Calculated properties

PBEsol predicts that Pb$_5$Se$_4$Te (R$\bar{3}$m, no. 166) has an elastic constant C33 of 73.73 GPa, an elastic constant C44 of 47.34 GPa, a Poisson's ratio (Hill average) of 0.261, a longitudinal speed of sound in a polycrystal of 3.298 km/s, a transverse speed of sound in a polycrystal of 1.877 km/s and an elastic Debye temperature of 201.4 K. PBEsol predicts that CaZr$_2$Co$_2$ (I4/mmm, no. 139) has an elastic constant C33 of 126.0 GPa, an elastic constant C44 of 31.98 GPa, a Poisson's ratio (Hill average) of 0.359, a longitudinal speed of sound in a polycrystal of 4.920 km/s, a transverse speed of sound in a polycrystal of 2.308 km/s and an elastic Debye temperature of 288.4 K. PBEsol predicts that Ag$_2$GaInO$_4$ (P$\bar{3}$m1, no. 164) has an elastic constant C33 of 376.4 GPa, an elastic constant C44 of 12.75 GPa and a Poisson's ratio (Hill average) of 0.378. PBEsol+D3(BJ) gives KGeO$_6$I (P312, no. 149) an elastic constant C33 of 55.99 GPa, an elastic constant C44 of 20.06 GPa, a Poisson's ratio (Hill average) of 0.276, a longitudinal speed of sound in a polycrystal of 5.043 km/s, a transverse speed of sound in a polycrystal of 2.805 km/s and an elastic Debye temperature of 382.9 K. PBEsol gives ZrNb$_2$CN$_2$ (I4mm, no. 107) an elastic constant C33 of 516.8 GPa, an elastic constant C44 of 123.1 GPa, a Drude plasma energy (mean over directions) of 7.245 eV, a Drude plasma energy (in the basal plane) of 8.732 eV, a Drude plasma energy (along c) of 2.230 eV and a resistivity times mean free path, ρλ (mean over directions) of 8.018 10⁻¹⁶ Ω m². PBEsol+U gives BaCaOS (P6$_3$mc, no. 186) an elastic constant C33 of 65.71 GPa, an elastic constant C44 of 24.37 GPa, a Poisson's ratio (Hill average) of 0.339, a longitudinal speed of sound in a polycrystal of 4.573 km/s, a transverse speed of sound in a polycrystal of 2.260 km/s and an elastic Debye temperature of 258.0 K. HSE06 predicts that GdCuO$_2$ (P6$_3$/mmc, no. 194) has an elastic constant C33 of 260.9 GPa, an elastic constant C44 of 14.47 GPa, a largest spin moment on one atom of 6.936 μB and a Poisson's ratio (Hill average) of 0.366. LDA predicts that Ni$_2$CuAl (P4/mmm, no. 123) has an elastic constant C33 of 259.5 GPa, an elastic constant C44 of 148.0 GPa, a Poisson's ratio (Hill average) of 0.301, a longitudinal speed of sound in a polycrystal of 6.455 km/s, a transverse speed of sound in a polycrystal of 3.442 km/s and an elastic Debye temperature of 517.8 K. PBEsol predicts that KCu$_4$P$_3$ (R$\bar{3}$m, no. 166) has an elastic constant C33 of 114.6 GPa, an elastic constant C44 of 29.07 GPa, a Poisson's ratio (Hill average) of 0.315, a longitudinal speed of sound in a polycrystal of 4.803 km/s, a transverse speed of sound in a polycrystal of 2.494 km/s and an elastic Debye temperature of 324.0 K. rVV10 gives Hf$_2$ZrSe$_2$Te$_4$ (P3m1, no. 156) an elastic constant C33 of 41.70 GPa, an elastic constant C44 of 12.26 GPa and a Poisson's ratio (Hill average) of 0.236. PBEsol predicts that BaPdPO6 (P312) has an elastic constant C33 of 151.1 GPa, an elastic constant C44 of 37.56 GPa, a Poisson's ratio (Hill average) of 0.322, a longitudinal speed of sound in a polycrystal of 5.881 km/s, a transverse speed of sound in a polycrystal of 3.014 km/s and an elastic Debye temperature of 423.7 K. PBEsol predicts that Ga2MoVHf2 (P-4m2, tetragonal) has an elastic constant C33 of 301.8 GPa, an elastic constant C44 of 96.81 GPa and a Poisson's ratio (Hill average) of 0.344. HSE06 predicts that InAl2 (R-3m) has an elastic constant C33 of 67.25 GPa, an elastic constant C44 of 6.98 GPa, a Poisson's ratio (Hill average) of 0.390, a longitudinal speed of sound in a polycrystal of 3.863 km/s, a transverse speed of sound in a polycrystal of 1.639 km/s and an elastic Debye temperature of 193.1 K. optB88-vdW gives La$_5$Ag (P4/mmm, no. 123) an elastic constant C33 of 36.66 GPa, an elastic constant C44 of 22.83 GPa, a Poisson's ratio (Hill average) of 0.299, a longitudinal speed of sound in a polycrystal of 2.851 km/s, a transverse speed of sound in a polycrystal of 1.526 km/s and an elastic Debye temperature of 155.3 K. PBEsol predicts that SrYAu$_2$Cu$_2$ (P$\bar{3}$m1, no. 164) has an elastic constant C33 of 78.66 GPa, an elastic constant C44 of 22.08 GPa, a Drude plasma energy (mean over directions) of 4.636 eV, a Drude plasma energy (in the basal plane) of 5.205 eV, a Drude plasma energy (along c) of 3.212 eV and a resistivity times mean free path, ρλ (mean over directions) of 12.47 10⁻¹⁶ Ω m². PBEsol gives Ta$_3$RhPt$_2$ (P4/mmm, no. 123) an elastic constant C33 of 464.9 GPa, an elastic constant C44 of 151.2 GPa, a Drude plasma energy (mean over directions) of 6.247 eV, a Drude plasma energy (in the basal plane) of 6.658 eV, a resistivity times mean free path, ρλ (mean over directions) of 8.018 10⁻¹⁶ Ω m² and a resistivity times mean free path, ρλ (in the basal plane) of 6.970 10⁻¹⁶ Ω m².